Compound & Space group & Functional & Result \\
\hline
monoclinic RbCuSbCl$_5$ & C2/c, No. 15 & r²SCAN+rVV10 & principal EFG component V$_{zz}$ at the Rb site 4.78 ×10²¹ V/m²; asymmetry parameter of the electric field gradient at Rb 0.21; absolute value of eQV_zz/h at the rubidium nucleus 15.4 MHz; maximum rubidium nuclear quadrupole resonance (NQR) frequency 7.76 MHz; principal EFG component V$_{zz}$ at the Cu site -0.72 ×10²¹ V/m²; asymmetry parameter of the electric field gradient at Cu 0.41 \\
BaHo4Si5O17 & P21/m & DFT (r2SCAN) & principal EFG component V$_{zz}$ at the Ba site 9.67 ×10²¹ V/m²; asymmetry parameter of the electric field gradient at Ba 0.36; absolute value of eQV_zz/h at the barium nucleus 55.2 MHz; maximum barium nuclear quadrupole resonance (NQR) frequency 28.2 MHz \\